Simulation summary

At the HISS level, a near-interfacial H_i defect in the SiO2-on-4H-SiC(11-20) structure (0.1 Å into the amorphous SiO2 from interface 1, bonded to 1 C at charge +1, bonded to 2 Si at charge -1) (remark: one site in one model; its depth differs with its charge; the same calculation in HSE06 missed its lab check) shows a defect effective U parameter centered on charge state 0 of 0.65 eV.